DFT results

We ran SOGGA on hexagonal IrLaZn in #187 and found that its lowest Γ-point phonon frequency excluding acoustic modes (imaginary reported as negative) is 72.96 1/cm.
We ran PET-OMat-S (machine-learned potential) on rhombohedral F$_{6}$PbPt in #148 (in the NiPbF$_{6}$ lattice) and found that its lowest Γ-point phonon frequency excluding acoustic modes (imaginary reported as negative) is 83.45 1/cm.